DFT results

ωB97M(2) with measured sublimation enthalpies predicts that the reaction MoO2(acac)2(g) + 11 H2O2(g) → Mo(s) + 10 CO(g) + 18 H2O(g) (acac: acetylacetonate) (remark: the same calculation in ωB97M-V missed its lab check) has a reaction enthalpy at 298 K of -27.96 eV.
ωB97M-V with measured sublimation enthalpies gives the reaction Ru(EtCp)(dmpd)(g) + 4 H2(g) → Ru(s) + 7 C2H4(g) (dmpd: 2,4-dimethylpentadienyl) (remark: this method missed its lab check) a reaction enthalpy at 298 K of 2.06 eV.
ωB97M(2) with measured sublimation enthalpies predicts that the reaction Rh(Me-amd)(CO)2(g) → Rh(s) + CH3NC(CH3)NCH2(g) + 2 CO(g) + 1/2 H2(g) (Me-amd: N,N'-dimethylacetamidinate) (remark: the same calculation in ωB97M-V missed its lab check) has a reaction enthalpy at 298 K of 1.81 eV.